DFT results

At the DFT-PBEsol level, rock salt GaN with Mg on 25% of the cation sites and Sn on 25% of the cation sites (stress-free, one quasi-random Ga24Mg12Sn12N48 cell) (remark: the same calculation in r2SCAN+rVV10 missed its lab check) shows an energy relative to the wurtzite phase of 379.6 meV per formula unit.
According to DFT (r2SCAN), layered hexagonal (held flat) Al$_{0.75}$Sc$_{0.25}$N with P on 2.08% of the anion sites (σ = 0, single SQS configuration, Al$_{36}$Sc$_{12}$PN$_{47}$) (remark: not checked against measurements) has an energy relative to the wurtzite phase of 162.5 meV per formula unit.